We ran PET-OMat-S (machine-learned potential) on Te on the P site (TeP) in TiAgZn3P4 (P-43m, cubic) (1 in 16) and found that its ΔE_sub is -0.9 eV.
We ran PBE+D3(BJ) on P on the Te site (PTe) (site 3 of 6) in Bi3SbTe6 (Cm, monoclinic) (1 in 18) and found that its ΔE_sub is 1.2 eV.
When S on the P site (SP) in zinc germanium diphosphide (P-4m2, tetragonal) (1 in 16) is calculated with GGA-PBEsol, the ΔE_sub is -0.1 eV.
When P on the Se site (PSe) (6-fold site) in ordered Sb2Se1.5Te1.5 (P-1, triclinic) (1 in 9) is calculated with PET-OMAD-S+D3(BJ) (machine-learned potential), the ΔE_sub is 0.9 eV.
When P substituting for N (site 4 of 4) in HfZr5N6 (Pmmm) (1 in 12) is calculated with GGA-PBEsol, the ΔE_sub is 3.2 eV.
We ran PET-OMat-S (machine-learned potential) on Zr substituting for Ta in TaSi2 (P3112) (1 in 9) and found that its ΔE_sub is 0.0 eV.
We ran GGA-PBEsol on Br substituting for S in pyrite-type CdS2 (Pa-3) (1 in 16) and found that its ΔE_sub is 0.4 eV.
We ran r2SCAN+D3(BJ)-ATM on As on the Se site (AsSe) in AgAlSSe (R3m, rhombohedral) (under +3% of biaxial strain in the (0001) plane (on the ordered crystal's own axes), 1 in 7) and found that its ΔE_sub is 0.9 eV.
When Al substituting for Cd (12-fold site) in KCd13 (Fm-3c) (1 in 26) is calculated with GGA-PBEsol, the ΔE_sub is 0.2 eV.
When Ba substituting for Cs in CsCd4As3 (P4/mmm) (1 in 4) is calculated with DFT-LDA, the ΔE_sub is -0.7 eV.
When Hg on the Al site (HgAl) (site 1 of 4) in Ti2NbAl9 (C2/m, monoclinic) (1 in 18) is calculated with GGA-PBE (remark: doubtful: it relaxed to a cell whose proportions differ from the given one's by over 8%), the ΔE_sub is 1.4 eV.
When Bi on the Mo site (BiMo) in hexagonal molybdenum(IV) telluride (1 in 8) is calculated with rVV10, the ΔE_sub is 2.9 eV.
When Sn on the Ga site (SnGa) (site 3 of 4) in ordered GaP0.25As0.75 (P3m1, trigonal) (1 in 16) is calculated with PBE+D3 (remark: doubtful: it includes the strain energy of another functional's geometry), the ΔE_sub is 1.2 eV.
When Ti on the Na site (TiNa) in NaAg2 (Fd-3m, cubic) (1 in 8) is calculated with GGA-PBE, the ΔE_sub is 2.1 eV.
When Sr on the La site (SrLa) in alpha-ThSi2-type lanthanum disilicide (1 in 10) is calculated with r²SCAN, the ΔE_sub is 0.8 eV.
We ran GGA-PBEsol on Mg on the Hg site (MgHg) in CdHg2Te3 (C2, monoclinic) (1 in 8) (remark: doubtful: it includes the strain energy of another functional's geometry) and found that its ΔE_sub is -1.3 eV.